hexagonal Y2CN2O2 (P63/mmc, no. 194) (+0.75% uniaxial deformation along [0001]) was studied in DD-r²SCANH, where its theoretical bandgap equals 6.2 eV.
orthorhombic CaGaAlS4 (Cmcm, no. 63) was studied in mTASK, where its theoretical bandgap equals 3.3 eV.
Al2SnSe (I-42d) was studied in LDA, where its theoretical bandgap equals 0.8 eV.
Within LDA, cubic ScRhCuAl (F-43m, no. 216) is found to have a theoretical bandgap of 0.0 eV.
Within GGA-PBEsol, monoclinic ordered AgAlS0.5Te0.5Se (C2, no. 5) (+0.5% isotropic strain within the (001) plane) is found to have a theoretical bandgap of 1.1 eV.
Within HSE06+D3(BJ), trigonal Zr3S3Se2Te (P3m1, no. 156) (under biaxial strain of -2.4% in the (0001) plane, other dimensions fixed) is found to have a theoretical bandgap of 0.0 eV.
orthorhombic ordered V3Mo1.5W0.5 (Amm2, no. 38) was studied in r²SCAN, where its theoretical bandgap equals 0.0 eV.
orthorhombic TiCuB (Cmcm, no. 63) (-0.75% isotropic strain within the (001) plane) was studied in N12, where its theoretical bandgap equals 0.0 eV.
Within GGA-PBEsol, rhombohedral Li4SrP2 (R-3m, no. 166) is found to have a theoretical bandgap of 0.9 eV.
Within MN12-SX, triclinic Nb2MoO8 (P1, no. 1) (+2.4% isotropic strain within the (001) plane) is found to have a theoretical bandgap of 3.9 eV.
Within r²SCAN+D3(BJ)-ATM, trigonal NaAgPtF6 (P312, no. 149) is found to have a theoretical bandgap of 2.2 eV.
hexagonal Ti3Cu3SiGe2 (P-62m, no. 189) was studied in HSE06, where its theoretical bandgap equals 0.0 eV.
rhombohedral LaAuPd2 (R3m, no. 160) (keeping the LaAuCu2 lattice) was studied in HSE06, where its theoretical bandgap equals 0.0 eV.
Within HSE06, monoclinic Rb2AuCuSe2 (C2/m, no. 12) (-1% uniaxial deformation along [001]) is found to have a theoretical bandgap of 2.3 eV.
β-CoGa (+2.25% shear deformation between [001] and [110]) was studied in OFR2, where its theoretical bandgap equals 0.0 eV.
tetragonal Ca2OTe (I-42d, no. 122) (keeping the Cd2OTe lattice) was studied in HSE06, where its theoretical bandgap equals 2.7 eV.